HSE06 run on NbIrCo (space group P63/mmc) finished: bulk modulus B = 300 GPa
HSE06 run on TaWIrCo5 (space group Amm2) finished: bulk modulus B = 304 GPa
PET-OMat-S (machine-learned potential) run on MnCo3Al2 (space group P-3m1) finished: bulk modulus B = 181 GPa
PBEsol run on Mg3Pt4Ga (space group P4/mmm) finished: bulk modulus B = 147 GPa